At the optB88-vdW//rev-vdW-DF2 level, OCHNCHC(O)O adsorbed on the Cu(111) surface (remark: the same calculation in rev-vdW-DF2 missed its lab check) shows an energy of formation from H2O(g), CH4(g), NH3(g) and H2(g) of 5.42 eV.
At the RPBE//rev-vdW-DF2 level, CH3C(O)CC(CH2)O adsorbed on the Ir(211) surface (remark: the same calculation in rev-vdW-DF2 missed its lab check) shows a formation energy relative to CH4(g), H2O(g) and H2(g) of 6.72 eV.